First-principles data

a-InGaO (In:Ga = 1:2), O atom (bonded to 3 Ga; 2.91 Å from the defect) at an O vacancy (charge +2; the missing O was bonded to 3 Ga; nearest metals Ga at 2.1 Å, Ga at 2.4 Å, Ga at 2.5 Å, In at 3.2 Å and Ga at 3.3 Å) / DFT (r2SCAN) (remark: such values missed their lab check; a learned potential made the glass) / ¹⁷O quadrupole coupling C_Q (eQV_zz/h): 5.18 MHz / ηQ: 0.73
clean NiSi(010) surface (indexed in Pnma with b as the shortest axis), C atom (bonded to 3 H and C; one of 2 alike) of intact adsorbed AlMe2(OiPr), 0.44 nm⁻² coverage / r2SCAN ΔSCF on r2SCAN+rVV10 geometries (remark: its lab check passed, but had no case like this; the thin slab distorts; the surface is metastable, as it has a lower form; at best metastable, as a reacted form is lower) / C 1s binding energy (referenced to the Fermi level, calibrated to one measured line): 285.05 eV
diamond cubic silicon (space group Fd-3m, cubic), Se–Ga complex (Se_Si–Ga_Si), charge 0, spin 1/2, about C3v symmetry, nucleus: Se with 3 Si at 2.49 Å and 1 Ga at 2.63 Å, part of the defect, 2.49 Å from the atom with the most spin / hybrid DFT (HSE06) (remark: probably depends on the cell's size; the isotropic part lacks core polarization; in a test radical the isotropic part was over 25% off the all-electron value) / selenium-77 isotropic hfcc: 1311 MHz / ⁷⁷Se anisotropic HFCC A_dip (A∥ = A_iso + 2A_dip): 15.1 MHz
tetragonal germanium dioxide, substitutional Cu on the Ge site (Cu_Ge), charge -2, spin 1/2, about C2h symmetry, nucleus: O with 2 Ge at 1.82 to 1.83 Å and 1 Cu at 1.95 Å, 1.95 Å from the atom with the most spin, mean of 2 alike / hybrid DFT (HSE06) / integrated p spin density inside the atomic PAW sphere: 0.046 electrons
Ta at the coincidence interface of Rh(111) with β-Si3N4(0001), one solute atom per 1.56 nm², matched at 25:3 surface cells, rotated by 30°, Si3N4 strained by 2% and 2% / DFT (r2SCAN) (remark: this method missed its lab check; an idealized interface, with no sites tried inside the Si3N4; the host has moments that may be an artifact; the fracture surfaces are metastable; includes a transfer of charge that parted faces wouldn't have) / Rice-Wang strengthening energy per solute atom (positive = strengthening, negative = embrittling), solute remaining on the Si3N4 surface: 2.89 eV / change in work of separation per unit area, solute on the Si3N4 fracture surface: 0.30 J m-2
m-zirconia, Ti–Sc complex (Ti_Zr–Sc_Zr), charge 0, spin 1/2, about C1 symmetry, nucleus: O with 2 Zr at 2.05 to 2.07 Å and 1 Sc at 2.12 Å, 2.69 Å from the atom with the most spin / r2SCAN on HSE06 geometries (remark: a lower, rearranged state exists) / electric quadrupole interaction constant eQV_zz/h of O-17: 1.27 MHz / Voronoi spin population of the atom: 0.080 electrons
tetragonal (P42/nmc) ZrO2 with Ho on 6.25% of the cation sites and compensating vacancies on 1.56% of the O sites, stress-free, one quasi-random Zr30Ho2O63 cell / hybrid DFT (HSE06) (remark: not checked against measurements) / average ion-clamped dielectric constant ε∞: 4.68
Ga_Si near the Si3N4/Al0.25Ga0.75N heterointerface on the polar faces, 2.8 Å into the amorphous Si3N4 from interface 2, the N face, (000-1), of Al0.25Ga0.75N against Si3N4, at a site bonded to 4 N / hybrid DFT (HSE06) (remark: one site in one model; one charge is only metastable; the glass itself may hold the carrier; not converged with the cell's size; this method missed its lab check; includes rebonding) / trap energy ET − Ev in Al0.25Ga0.75N band-edge reference, vertical transition -3 → -2: 2.36 eV / E_rel (q: -3 → -2, after the vertical transition): 1.92 eV / mass-weighted displacement ΔQ between charge states -2 and -3: 7.8 amu^½ Å